Within SCAN+rVV10, a vanadium substitutional on titanium in ordered Hf0.5Zr0.25Ti0.25O2 in P-42m, #111 (1 in 4) is found to have a net spin moment of the cell of 1.001 μB and a largest spin moment on one atom of 0.959 μB.
Ni substituting for Ir in Hf2MnIr in Fm-3m (1 in 8) was studied in mBEEF (remark: doubtful), where its net spin moment of the cell equals 1.828 μB and its largest spin moment on one atom equals 0.949 μB.
An indium substitutional on silicon (In(Si)) (site 1 of 2) in YLaSiO5 in Pc, #7 (1 in 4) was studied in r²SCAN, where its net spin moment of the cell equals 1 μB and its largest spin moment on one atom equals 0.566 μB.
A molybdenum substitutional on aluminum (Mo(Al)) in zinc-blende aluminium phosphide (1 in 27) was studied in LDA (remark: doubtful: the moment doesn't fit the electron count, so bands are partly filled on this k-mesh), where its net spin moment of the cell equals 0.540 μB and its largest spin moment on one atom equals 0.487 μB.
Within AM05, a strontium substitutional on titanium (Sr(Ti)) in lithium niobate-type magnesium metatitanate (1 in 8) is found to have a net spin moment of the cell of 1.999 μB and a largest spin moment on one atom of 0.426 μB.
A lithium substitutional on silicon (Li(Si)) in β-lutetium disilicate (1 in 6) was studied in AM05, where its net spin moment of the cell equals 3 μB and its largest spin moment on one atom equals 0.648 μB.
Within HSE, a platinum substitutional on beryllium (Pt(Be)) in zinc-blende beryllium telluride (1 in 16) (remark: doubtful: the k-mesh, or the interpolation on it, may be too coarse) is found to have a net spin moment of the cell of 0.250 μB and a largest spin moment on one atom of 0.082 μB.
Within WC, a platinum substitutional on niobium (Pt(Nb)) in double perovskite strontium aluminum niobate (1 in 4) is found to have a net spin moment of the cell of 1 μB and a largest spin moment on one atom of 0.285 μB.